Computed values

hybrid DFT (HSE06) gives AlHfIr₂Sr (I4̄m2) (remark: doubtful: it includes the strain energy of another functional's geometry) a ΔEf of -0.78 eV atom⁻¹.
PET-OMat-S (machine-learned potential) predicts that AuBaGe (P6̄m2) has a ΔEf of -0.66 eV atom⁻¹.
r2SCAN+D3(BJ) predicts that a two-dimensional (2D) nanosheet of ReSeTe (P1̄) (1-layer-thick film) has a ΔEf of -0.21 eV atom⁻¹.
DFT-PBEsol gives OTi₆ (Cmmm) a ΔEf of -0.86 eV atom⁻¹.
DFT (r2SCAN) gives IrRhAl4 (C2/m) a ΔEf of -0.83 eV atom⁻¹.
DFT-PBEsol gives tin(II) bromide (P6₃/m) a ΔEf of -0.92 eV atom⁻¹. Measurements on SnBr2 (Pnma) find a formation enthalpy of -260.2 kJ/mol, or -0.8989 eV/atom (298 K).
PBEsol+D3(BJ) gives Al₅AsSb₄ (Imm2) (remark: doubtful: it includes the strain energy of another functional's geometry) a ΔEf of -0.10 eV atom⁻¹.
MACE-MPA-0 (machine-learned potential) predicts that Al₇As₄P₃ (Cm) has a ΔEf of -0.55 eV atom⁻¹.
revTPSS predicts that Cu₃NiSe₃Te (R3m) (remark: doubtful: it includes the strain energy of another functional's geometry) has a ΔEf of -0.03 eV atom⁻¹.
PET-OMat-S (machine-learned potential) gives CeCoGeH (P4/nmm) a ΔEf of -0.63 eV atom⁻¹.
DFT-PBEsol predicts that Ti4Ta4W3 (C2/m) has a ΔEf of -0.02 eV atom⁻¹.
DFT (r2SCAN) gives Cs2KRbIn4O4 (P1) a ΔEf of -1.25 eV atom⁻¹.
DFT (r2SCAN) predicts that La4NP2Sb (Cmcm) (remark: doubtful: it includes the strain energy of another functional's geometry) has a ΔEf of -1.65 eV atom⁻¹.
SCAN+rVV10 predicts that BaCu2AgIn (I4mm) (remark: doubtful: it includes the strain energy of another functional's geometry) has a ΔEf of -0.12 eV atom⁻¹.
PET-OMAD-S (machine-learned potential) gives AlIr₆Rh₆Ti₃ (Fmm2) a ΔEf of -0.62 eV atom⁻¹.
PBEsol+D3(BJ) gives BrI₂KSr (Cmcm) (remark: doubtful: it includes the strain energy of another functional's geometry) a ΔEf of -2.08 eV atom⁻¹.
DFT (r2SCAN) gives Br₂INa (P6₃/mmc) a ΔEf of -1.06 eV atom⁻¹.
r2SCAN+SOC predicts that MgPb₂S₃ (P3̄m1) (remark: doubtful: it includes the strain energy of another functional's geometry) has a ΔEf of -0.88 eV atom⁻¹.
mBEEF gives Ag₂SSiTe₂ (Cmc2₁) (remark: doubtful: it includes the strain energy of another functional's geometry) a ΔEf of -0.20 eV atom⁻¹.
DFT (r2SCAN) predicts that As₆Mo₃Nb (Cm) has a ΔEf of -0.37 eV atom⁻¹.
r2SCAN+SOC predicts that PtRh (R3̄m) (remark: doubtful: it includes the strain energy of another functional's geometry) has a ΔEf of 0.00 eV atom⁻¹.
hybrid DFT (HSE06) gives CdN₂Si (Pna2₁) a ΔEf of -0.62 eV atom⁻¹.
r2SCAN+D3(BJ) predicts that Cu₂Se₄V (P4̄2m) has a ΔEf of -0.44 eV atom⁻¹.
rev-vdW-DF2 gives PtS₁₀Sn₄ (C2/m) a ΔEf of -0.52 eV atom⁻¹.